Calculated properties

crystal; functional; remark; specific resistance [fΩ m²]; mean reflection coefficient for electrons arriving from the (110) grain [%]; mean reflection coefficient for electrons arriving from the (-7 -7 12) grain [%]; area-normalized Landauer conductance [×10¹⁵ S/m²]
the Σ11 (110)/(-7 -7 12)[1-10] asymmetric tilt grain boundary in bcc Mo; PBEsol + Landauer transport; the same calculation in r2SCAN missed its lab check; 1.00; 54.1; 55.8; 0.5491